Computed values

Q: What does r²SCAN give for Ba$_2$Ga$_6$IrPd [R-3m]?
A: The unscreened Drude plasma frequency ħω_p is 2.53 eV, the minimum unscreened plasma energy over polarizations is 2.45 eV, the lowest plasmon energy is 11.95 eV, the solar energy absorption of an opaque layer is 44 %, the T$_{vis}$ of a 10 nm film is 23 % and the hyperbolic window width is 0.00 eV.

Q: What does r²SCAN give for Ga$_4$PtRh$_2$Ru [R-3m]?
A: The unscreened Drude plasma frequency ħω_p is 4.64 eV, the minimum unscreened plasma energy over polarizations is 3.94 eV, the lowest plasmon energy is 19.60 eV, the solar energy absorption of an opaque layer is 46 %, the T$_{vis}$ of a 10 nm film is 26 % and the hyperbolic window width is 0.00 eV.

Q: What does r²SCAN give for CaZr2H7 [I4mm]?
A: The unscreened Drude plasma frequency ħω_p is 2.94 eV, the minimum unscreened plasma energy over polarizations is 0.19 eV, the lowest plasmon energy is 17.77 eV, the solar energy absorption of an opaque layer is 54 %, the T$_{vis}$ of a 10 nm film is 43 % and the hyperbolic window width is 0.17 eV.

Q: What does r2SCAN+rVV10 give for BiSb$_2$Y$_3$ [Immm]?
A: The unscreened Drude plasma frequency ħω_p is 2.21 eV, the lowest plasmon energy is 14.92 eV, the solar energy absorption of an opaque layer is 60 %, the T$_{vis}$ of a 10 nm film is 34 %, the hyperbolic window width is 0.00 eV and the average interband contribution to Im(ε) in the 800–2500 nm range is 8.3.

Task: estimate the r²SCAN result for N$_5$Zr$_6$ [C2/m].
Answer: unscreened Drude plasma frequency ħω_p 3.81 eV, minimum unscreened plasma energy over polarizations 3.33 eV, lowest plasmon energy 15.23 eV, plasmonic quality factor −ε$_1$/ε$_2$ at 633 nm 0.60, solar energy absorption of an opaque layer 33 % and T$_{vis}$ of a 10 nm film 23 %

Task: estimate the r²SCAN result for Al$_{17}$Mg$_2$ [R-3m].
Answer: unscreened Drude plasma frequency ħω_p 7.34 eV, minimum unscreened plasma energy over polarizations 7.20 eV, lowest plasmon energy 14.99 eV, plasmonic quality factor −ε$_1$/ε$_2$ at 633 nm 1.8, solar energy absorption of an opaque layer 11 % and T$_{vis}$ of a 10 nm film 10 %

Task: estimate the r²SCAN result for O$_3$RhSr [Cmcm].
Answer: unscreened Drude plasma frequency ħω_p 1.62 eV, minimum unscreened plasma energy over polarizations 0.47 eV, solar energy absorption of an opaque layer 74 %, T$_{vis}$ of a 10 nm film 57 %, hyperbolic window width 0.46 eV and average interband contribution to Im(ε) in the 800–2500 nm range 2.2

Task: estimate the r²SCAN result for CoHf$_6$Pt$_2$ [Amm2].
Answer: unscreened Drude plasma frequency ħω_p 2.54 eV, minimum unscreened plasma energy over polarizations 1.55 eV, lowest plasmon energy 15.30 eV, plasmonic quality factor −ε$_1$/ε$_2$ at 633 nm 0.08, solar energy absorption of an opaque layer 41 % and T$_{vis}$ of a 10 nm film 25 %

Q: What does r²SCAN give for Hf$_{10}$NiSb$_4$Sn [I422]?
A: The unscreened Drude plasma frequency ħω_p is 2.27 eV, the minimum unscreened plasma energy over polarizations is 1.70 eV, the lowest plasmon energy is 18.02 eV, the plasmonic quality factor −ε$_1$/ε$_2$ at 633 nm is 0.12, the solar energy absorption of an opaque layer is 45 % and the T$_{vis}$ of a 10 nm film is 32 %.

Q: What does r2SCAN+rVV10 give for CsGa2Bi2 [I4/mmm]?
A: The unscreened Drude plasma frequency ħω_p is 3.69 eV, the minimum unscreened plasma energy over polarizations is 0.51 eV, the lowest plasmon energy is 1.07 eV, the width of the transparent window on the high-energy side of the plasmon is 0.00 eV, the solar energy absorption of an opaque layer is 57 % and the T$_{vis}$ of a 10 nm film is 34 %.

Q: What does r²SCAN give for Ge$_2$RuSm$_2$ [C2/m]?
A: The unscreened Drude plasma frequency ħω_p is 2.03 eV, the minimum unscreened plasma energy over polarizations is 1.79 eV, the lowest plasmon energy is 15.80 eV, the solar energy absorption of an opaque layer is 52 %, the T$_{vis}$ of a 10 nm film is 30 % and the hyperbolic window width is 0.00 eV.

Q: What does r²SCAN give for AgMg$_2$Zn$_2$ [C2/c]?
A: The unscreened Drude plasma frequency ħω_p is 6.61 eV, the minimum unscreened plasma energy over polarizations is 6.34 eV, the lowest plasmon energy is 11.28 eV, the plasmonic quality factor −ε$_1$/ε$_2$ at 633 nm is 0.95, the solar energy absorption of an opaque layer is 21 % and the T$_{vis}$ of a 10 nm film is 16 %.

Q: What does r²SCAN give for GaNi$_9$Ti$_2$ [P4/mmm]?
A: The unscreened Drude plasma frequency ħω_p is 2.36 eV, the minimum unscreened plasma energy over polarizations is 2.16 eV, the lowest plasmon energy is 13.34 eV, the plasmonic quality factor −ε$_1$/ε$_2$ at 633 nm is 0.23, the solar energy absorption of an opaque layer is 35 % and the T$_{vis}$ of a 10 nm film is 12 %.

Task: estimate the r²SCAN result for Ga$_4$Pt$_3$TiY$_2$ [P-4m2].
Answer: unscreened Drude plasma frequency ħω_p 4.19 eV, minimum unscreened plasma energy over polarizations 3.10 eV, lowest plasmon energy 14.67 eV, plasmonic quality factor −ε$_1$/ε$_2$ at 633 nm 0.29, solar energy absorption of an opaque layer 40 % and T$_{vis}$ of a 10 nm film 31 %

Task: estimate the r2SCAN+rVV10 result for Y3ScSb4 [Cmmm].
Answer: unscreened Drude plasma frequency ħω_p 2.27 eV, lowest plasmon energy 15.12 eV, solar energy absorption of an opaque layer 59 %, T$_{vis}$ of a 10 nm film 34 %, hyperbolic window width 0.00 eV and average interband contribution to Im(ε) in the 800–2500 nm range 9.1

Q: What does r²SCAN give for Ni$_{12}$TaTi$_3$ [P4/mmm]?
A: The unscreened Drude plasma frequency ħω_p is 2.79 eV, the minimum unscreened plasma energy over polarizations is 2.56 eV, the lowest plasmon energy is 15.48 eV, the solar energy absorption of an opaque layer is 38 %, the T$_{vis}$ of a 10 nm film is 9 % and the hyperbolic window width is 0.00 eV.